Calculated properties

With r2SCAN, we obtain for the (001) facet of triclinic Ga5Rh3 (#2) (top layer Ga, then Rh) a surface energy of 1.56 J/m2. With r2SCAN, we obtain for the (110) surface of K2Be(SeO4)2·2H2O (P21/c) (ending in OH (out of O3H3) over H (out of SeH), O (out of O2H), OH (out of O2H), Se (out of SeH), O2H2 (out of O3H3) and 2 O) a surface energy of 0.31 J/m2. With r2SCAN, we obtain for the (010) facet of monoclinic BT2 (#12) (top layer BaTi2O5, then BaTi2O5) a surface energy of 0.87 J/m2. Experiment gives MgAl2O4 (spinel, Fd-3m) a mean surface energy of 1.8 J/m² (surface enthalpy, derived indirectly, oxide melt solution calorimetry). Calculations on the (130) facet of CaTi2O4-type magnesium aluminium oxide (top layer MgO, then 2 O) with r2SCAN yield a surface energy of 1.31 J/m2. With r2SCAN+rVV10, we obtain for the (010) surface of SrLaI4 (C2/c) (ending in 2 I over Sr) a surface energy of 0.22 J/m2. Calculations on the (100) facet of monoclinic Mo2VS4 (#12) (top layer a half-occupied layer of V, then S) with r2SCAN yield a surface energy of 0.93 J/m2. Calculations on the (10-10) surface of 6H-ZnS (P63mc) (ending in ZnS over ZnS) with r2SCAN yield a surface energy of 0.91 J/m2. With r2SCAN, we obtain for the (01-12) surface of BaZr4(PO4)6 (R-3) (ending in P over O) a surface energy of 1.55 J/m2. With r2SCAN, we obtain for the (010) facet of monoclinic FeSbS (#14) (top layer SbS, then Fe) a surface energy of 1.02 J/m2. With r2SCAN, we obtain for the (100) surface of Y5Ru2 (C2/c) (ending in Y over Ru) a surface energy of 1.10 J/m2. Calculations on the (121) facet of tetragonal Pt4Fe (#87) (top layer Pt4Fe, then Pt4Fe) with r2SCAN yield a surface energy of 1.64 J/m2. With r2SCAN, we obtain for the (100) surface of KBi2CuS4 (Cmc21) (ending in KBi2CuS4 over KBi2CuS4) a surface energy of 0.44 J/m2. With r2SCAN, we obtain for the (101) facet of L-Ta3LiO8 (top layer 8 O, then LiTa3) a surface energy of 1.20 J/m2. Calculations on the (110) facet of tetragonal lead(II) titanate (#99) (top layer a half-occupied layer of O, then PbTiO) with r2SCAN yield a surface energy of 1.06 J/m2. Calculations on the (21-34) surface of Tm6ReO12 (R-3) (ending in O (out of Tm6ReO12) over Tm6ReO11 (out of Tm6ReO12) and Tm6ReO12) with r2SCAN yield a surface energy of 1.42 J/m2. Calculations on the (01-12) facet of rhombohedral FeInB2O6 (#148) (top layer a half-occupied layer of O, then a half-occupied layer of B2O2, a half-occupied layer of O and FeIn) with r2SCAN+U yield a surface energy of 1.06 J/m2.